First-principles data

Task: estimate the r2SCAN result for indium tin telluride (InSn2Te) (space group P-3m1, #164).
Answer: density 5.42 g/cm³, formation energy with respect to competing phases 17 meV/atom, cohesive energy 3.02 eV per atom and electronic density of states at the Fermi level N(E_F) 0.00 per eV per atom